First-principles data

crystal	symmetry	case	theory	remark	result
monoclinic Ga2Al2NP3	Cm	-	hybrid DFT (HSE06)	-	calculated bandgap 1.05 eV
tetragonal In-Ga compound InGa2	I4/mmm	uniaxial strain ε = +1% along [100]	MS-B86bl	doubtful: the k-mesh, or the interpolation on it, may be too coarse	density of states within about 0.2 eV of the Fermi energy 0.367 states/eV per atom; average Fermi velocity 12.15 10⁵ m/s
Sc3CoGa3Ge2	P-62m	-1.5% uniaxial strain along [1-100]	DFT (LDA)	-	calculated bandgap 0.00 eV
orthorhombic lanthanum lutetium iridium selenide (LaLu5IrSe2)	Amm2	-	MS-PBEl	doubtful: it includes the strain energy of another functional's geometry	formation energy from the elements -0.82 eV atom⁻¹
B2 W0.5Mo0.5	-	+1% isotropic strain within the (001) plane	DFT (r2SCAN)	-	volumetric mass density 14.49 g/cc; average nearest-neighbour interatomic distance 2.751 angstrom; shortest center-to-vertex distance in the W coordination polyhedron 2.751 angstrom; first-shell W bond distance (max.) 2.751 angstrom; lattice strain perpendicular to the (001) planes -0.684 %
orthorhombic Mg-Y-In compound Mg2YIn3	Cmmm	-	MACE-MPA-0 (machine-learned potential)	-	lowest optical phonon frequency at Γ (imaginary shown as negative) 69.05 cm^-1
orthorhombic cobalt lithium cadmium silicide (Co6Li2CdSi3)	Cmmm	-	DFT (r2SCAN)	doubtful: a missing or small moment may come from starting with too little spin, or none	formation energy from the elements -0.11 eV atom⁻¹
tetragonal Ca2CoO3Br	P4/nmm	-	r²SCAN+D3(BJ)	-	harmonic average of the effective mass of holes over crystal directions 4.916 mₑ; shear modulus (VRH average) 43.45 GPa; Hill-averaged Young's modulus 105.4 GPa; elastic modulus C11 215.3 GPa; elastic modulus C12 52.88 GPa